Task: estimate the DFT (PBEsol) result for a (1 0 0) slab of t-ZrO2 (7.2 Å film).
Answer: ionization energy 6.06 eV